First-principles data

LDA on r2SCAN+rVV10 geometries run on a free-standing (111) film of 6 cation layers cut from polar orthorhombic (Pca21) Hf0.5Zr0.5O2, polar axis c, Hf and Zr in alternate planes, with 1 × (OH⁻ added on the positive face and H⁺ added on the negative face), doped with 2 Y for Hf and 1 O vacancy per 45 Å² cell, dopants in the middle layers (remark: not checked against measurements; the doped film is only metastable; sensitive to the arrangement of H; its sign can depend on which middle layer the dopants took) finished: dopant-induced shift in the vacuum-level step ΔE_vac (P+ surface minus P− surface) = 0.09 eV
r2SCAN-D4//ωB97X-D3(BJ) (ωB97X-V for some structures) run on gas-phase oxygen transfer Ru(cymene) + N2O → RuO(cymene) + N2, cymene: p-cymene (remark: the same calculation in ωB97M-V missed its lab check on activation energies; a lower saddle may exist; a far lower saddle may exist) finished: activation enthalpy at 298 K relative to the separated reactants on the singlet surface = -61.5 kJ mol⁻¹
r2SCAN molecular dynamics run on Si(100)-(2×1), with one H on each dimer atom, after 6.8 exchanges per nm² of H for F, one impact of a neutral 25 eV Ar atom, incident along the normal, aimed at a point 0.1 Å from the highest Si atom, on a line that passes 0.59 Å from F 1.5 Å above the top and 0.10 Å from Si at the top, slab at 0 K, at the moment of the greatest force on the projectile (remark: one trajectory, not a mean) finished: total force on the impinging particle = 26.4 eV/Å, distance between the projectile and the nearest F atom = 1.59 Å, instantaneous penetration depth of the projectile from the topmost host atom (negative above it) = -2.63 Å, kinetic energy E_kin of the bombarding particle = 11.22 eV
ωB97X-D3(BJ) run on encounter complex for gas-phase conversion of CoCl2 and Si2H6 into CoHCl and SiH3SiH2Cl by ligand exchange, quartet finished: distance between the Si and Cl atoms that become bonded in the reaction = 3.36 Å, Mayer bond order of the new Si–Cl bond made by the reaction = 0.04
rev-vdW-DF2 run on reaction Si3H8* → SiH3SiH2* + SiH3* on Ni-terminated δ-Ni2Si(100) (axes b < a < c) precovered with 2.9 CH2CHCH2 per nm², 1.05 nm² cell (remark: this method missed its lab check on clean surfaces' barriers; the layer rearranges into a higher form than its reference, and a lower one may exist) finished: apparent activation energy relative to the gas-phase reactant = -1.45 eV
r2SCAN+rVV10 run on ZnEt2 adsorbed on Ge(100)-(2×1), with one SH and one H on each dimer, and every SH on the same side of the row, coverage 0.78 per nm², reacted: split into ZnC2H6S (with SH from the surface, unbound) and C2H5 (on Ge), 1 Zn-C bond opened (remark: not checked against measurements; other products may be lower) finished: reactive adsorption energy from the gas (negative if exothermic) = -1.21 eV
LC-ωPBE-D3(BJ)/SMD//B3LYP-D4 run on the aqueous oxidation of the Ge-Sn bond of Ge(OH)3-SnH3 (a cluster model of GeSn) by peracetic acid, 3 further explicit waters, etchant at 1 mol/L, multistep oxidation (remark: this method missed its lab check; the change with temperature is unreliable) finished: common logarithm of the transition-state theory (TST) rate per bond per second in 1 molar etchant at 80 °C = -6.3
DD-r2SCAN run on rhombohedral lanthanum aluminate (R-3c, no. 167), pair made of Ca substituting for La and N substituting for O, in its lowest form at each charge (remark: rough, as the host's stress is far from linear; the supercell may bias an open shell's anisotropy; depends on the cell's size; not checked against measurements) finished: strain derivative of the defect formation energy, dE_f/dε, for biaxial tension in the (001) plane, q = +3, EF at the VBM = -108 meV/%, rate of change of the formation energy with uniaxial-stress tensile strain along [100], q = +3, Fermi energy at the valence band edge, lowest value over orientations = -68 meV/%, max. dE_f/dε over orientations (uniaxial stress ∥ [100], tensile ε > 0, q = +3, EF = E_VBM) = 19 meV/%
r2SCAN run on amorphous Ga-Zn oxide (Ga:Zn = 5:1), Zn atom (bonded to 4 O; 2.49 Å from the defect) at an O vacancy holding two H (charge +2; as one H on metal and a hydroxyl; the missing O was bonded to 2 Ga and 1 Zn; nearest metals Ga at 1.8 Å, Ga at 2.1 Å, Zn at 2.5 Å, Ga at 2.9 Å and Ga at 3.1 Å) (remark: such values missed their lab check; a learned potential made the glass) finished: electric quadrupole interaction constant C_Q(⁶⁷Zn) = 41.1 MHz, asymmetry parameter of the nuclear quadrupole interaction = 0.23
HSE06 run on V_N near the SiO2/Al0.25Ga0.75N interface on the polar faces of Al0.25Ga0.75N, 3.2 Å into the Al0.25Ga0.75N from interface 2, the N face, (000-1), of Al0.25Ga0.75N against SiO2, at a site bonded to 2 Al + 2 Ga (remark: one site in one model; this method missed its lab check) finished: isotropic Ga-69 hyperfine coupling constant of the atom with the largest spin density, charge state 0 = 1352.3 MHz
HSE06 on r2SCAN geometries run on amorphous In-Ga-Zn oxide (In:Ga:Zn = 3:2:1), O atom (bonded to 3 In; to 4 In without the defect; 3.14 Å from the defect) at interstitial H (charge -1; as a hydroxyl; nearest metals Ga at 2.5 Å, Ga at 2.6 Å, Ga at 2.6 Å, In at 2.8 Å and In at 2.8 Å) (remark: such values missed their lab check; a learned potential made the glass; it may ionize in a larger cell; metals trap two of the electrons, and in HSE06 such forms are almost never as stable as charge +1; includes a lasting rearrangement of the glass) finished: C_Q(¹⁷O) = 3.68 MHz
rev-vdW-DF2 run on Al(EtCp)I2 adsorbed on Al-terminated Ni2Al3(10-11) (remark: this method missed its lab check on binding energies; an adsorbate's ring lies on the surface, and has nearly left its metal; some starts fell apart, so it may be short-lived) finished: Gibbs adsorption energy within the harmonic approximation at 200 °C and 10 Pa = -1.54 eV, Gibbs adsorption energy within the harmonic approximation at 300 °C and 10 Pa = -1.24 eV, Gibbs adsorption energy within the harmonic approximation at 400 °C and 10 Pa = -0.95 eV
r2SCAN ΔSCF run on sapphire (alumina), pair made of Ga substituting for Al and N substituting for O, charge +3, atom: Ga with 5 O at 1.82 to 2.12 Å, part of the defect (remark: such values missed their lab check, which had only other elements) finished: Ga 2p XPS chemical shift vs. Ga on the Al site (q = 0) = 1.45 eV, Ga 2p initial-state CLS vs. Ga_Al (q = 0) = 1.53 eV, final-state screening term in ΔEB(Ga 2p) relative to Ga_Al(q = 0) = -0.08 eV
HSE06 run on interstitial O near the interface of Al2O3 on cation-terminated In0.5Ga0.5As(001), 5.8 Å into the amorphous Al2O3 from interface 1, the upper cation-terminated (001) face of In0.5Ga0.5As against Al2O3, bonded to 2 Al + 1 O at charge 0, bonded to 3 Al at charge -2 (remark: one site in one model; one charge is only metastable; includes a wider rearrangement of the stack; not converged with the cell's size; this method missed its lab check) finished: Fermi level position above the In0.5Ga0.5As VBM where the stable charge state changes between 0 and -2 = -0.86 eV, E_CBM(In0.5Ga0.5As) − ε(0/-2) = 1.38 eV, (0/-2) charge transition level above the a-Al2O3 VBM = 1.25 eV, E_CBM(a-Al2O3) − ε(0/-2) = 4.19 eV
r2SCAN run on SiC (F-43m), Ge on Si's site at the Si core of the 90° Shockley partial, Burgers vector 1/6⟨112⟩, line along ⟨110⟩, glide plane (111), core structure: glide set, with the double-period reconstruction, one defect per 12.3 Å of line finished: distance between germanium and its closest atom in the bulk, charge 0 = 1.96 Å, Löwdin charge of Ge in the bulk, charge state 0 = 0.88 e, bulk defect relaxation volume (q = 0) = 3.0 Å³
r2SCAN run on tungsten mononitride (WN) (Pm-3m, no. 221), vanadium substituting for W (remark: not checked against measurements) finished: heat of solution of vanadium (references: bulk V and bulk W) = -0.71 eV
r2SCAN+rVV10 run on α-cristobalite SiO2(101) slab with single (Q3) silanols at a coverage of 4.9 nm⁻², C atom (in C5H7CuO2; bonded to 3 H and C; one of 2 alike) of the adsorbed product of the step O-H* + Cu(acac)2 → O-Cu(acac)* + Hacac, coverage 0.61 per nm² (remark: the product may have lower forms) finished: C-H bond distance = 1.09 Å, interatomic distance between bonded C atoms = 1.50 Å, z − z(top heavy atom of the adsorbate-free surface) = 1.6 Å
r2SCAN+rVV10 run on clean m-HfO2(-111) surface with an adsorbed Nb_3 cluster, lowest form found, unreacted with the surface (remark: this method missed its lab check; rests on an intact structure that is metastable against reacting with the surface) finished: Eb = [n E_adatom/slab − E_cluster/slab − (n − 1) E_slab]/n = 1.77 eV, reaction energy for cluster(N) → cluster(N−1) + isolated adatom, all adsorbed = 2.79 eV
transition-state theory on rev-vdW-DF2//r2SCAN+rVV10 run on H-covered InN(000-1), reaction H(g) + H* → H2(g) (abstraction by a radical) at a surface N atom, H on three top atoms in four, 1.30 nm² cell (remark: r2SCAN+rVV10 missed its lab check on barriers; a lower path may exist) finished: log10 k (s⁻¹) for barrier crossing from the adsorbed state, 400 °C = 11.9
r2SCAN with semicore states run on amorphous gallium zinc oxide with an atomic Ga:Zn ratio of 1:1, Zn atom (bonded to 4 O at 1.91 to 2.08 Å), defect-free, quenched sample 4 (remark: such values missed their lab check; a learned potential made the glass) finished: electric quadrupole interaction constant C_Q(⁶⁷Zn) = 23.9 MHz
rev-vdW-DF2 run on reaction RhCp(CO)2* + O* → Rh(cyclo[CCHCHCHCH])(CO)2* + OH* on Rh(211) precovered with 7.9 O per nm², 1.78 nm² cell (remark: this method missed its lab check on clean surfaces' barriers; the barrier may be too high, as the path starts above the reactants' lowest state; the layer rearranges into a higher form than its reference, and a lower one may exist; the clean surface's cell may differ in width) finished: transition-state energy relative to that on the clean surface, both referenced to the gas phase = 3.58 eV
PBE0-D3(BJ)//ωB97X-D3(BJ) run on gas-phase dissociative electron attachment e⁻ + In(NH2)(NHtBu)2 → In(NHtBu)2⁻ + NH2 (remark: not checked against measurements) finished: thermochemical threshold at 0 K = 1.04 eV
optB86b-vdW on r2SCAN geometries run on hafnium carbide (HfC) (Fm-3m, no. 225), W_i migration (remark: not checked against measurements) finished: 3D migration barrier = 0.99 eV, formation energy of the highest transition state for W migration, referenced to bulk W = 11.11 eV
HSE06 run on near-interface V_C at SiO2/4H-SiC(1-100), 1.2 Å into the 4H-SiC from interface 2, at a site bonded to 4 Si (remark: one site in one model; shallow levels aren't counted; the carrier is trapped on other atoms nearby; involves a charge that breaks a bond of the interface's own) finished: favoured charge state with the Fermi energy at the 4H-SiC VBM = 2 e, q at EF = E_CBM (4H-SiC) = -2 e